Computed values

At the GGA-PBEsol level, Na2SrCdSb2 (P-4m2) shows an elastic stiffness c33 of 45.19 GPa, an elastic stiffness c44 of 6.12 GPa, a VRH Poisson's ratio of 0.307, a polycrystalline longitudinal sound velocity of 2.946 km/s, a polycrystalline transverse sound velocity of 1.556 km/s and an elastic-constant Debye temperature T<sub>D</sub> of 164.0 K.
According to PET-OMat-S (machine-learned potential), C<sub>4</sub>H<sub>7</sub>BrINTe<sub>2</sub> (Cc) has a cell volume per atom of 18.4 A^3/atom.
At the PET-OMat-S (machine-learned potential) level, Al2SbBi (R-3m) (remark: without LO-TO splitting) shows a highest optical phonon frequency at Γ of 245 cm⁻¹.
According to HSE, Mg<sub>6</sub>MnAs<sub>2</sub> (P-62m) has an average DOS within approximately ±0.2 eV of the Fermi level of 0.215 states/eV per atom, a spin polarization near the Fermi level of -78.33 % and a maximum atom-resolved spin moment of 4.242 μ_B.